First-principles data

Q: What does HSE give for AuAt [#216]?
A: The formation energy is -0.22 eV/atom.

Q: What does LDA give for VZr2S3Se3 [P3m1] (remark: doubtful: it includes the strain energy of another functional's geometry)?
A: The formation energy is -1.21 eV/atom.

Q: What does HSE give for K4AuCl3 [#221]?
A: The formation energy is -1.57 eV/atom.

Q: What does HSE give for Ba2Sr2Ti2Se5S3 [P1]?
A: The formation energy is -1.91 eV/atom.

Task: estimate the MACE-MPA-0 (machine-learned potential) result for Hf4CuGa [#97].
Answer: formation energy -0.25 eV/atom

Task: estimate the r²SCAN result for K4SiGeAs4 [#23].
Answer: formation energy -0.56 eV/atom

Q: What does vdW-DF-cx give for Hf3Zr3Rh4Cu2 [#139] (remark: doubtful: it includes the strain energy of another functional's geometry)?
A: The formation energy is -0.59 eV/atom.

Task: estimate the r²SCAN result for CdZn4S2Te3 [#160].
Answer: formation energy -0.66 eV/atom

Q: What does HSE give for TiCuZnAl [#216]?
A: The formation energy is -0.17 eV/atom.

Q: What does r²SCAN give for Ti2NiPt [P4mm]?
A: The formation energy is -0.56 eV/atom.

Task: estimate the r2SCAN+rVV10 result for hexagonal WSi2.
Answer: formation energy -0.26 eV/atom
When WSi2 (I4/mmm) is measured, the formation enthalpy is -91.8 kJ/mol.

Task: estimate the r2SCAN+D3(BJ) result for Ca2SrSn2O7 [#139].
Answer: formation energy -2.60 eV/atom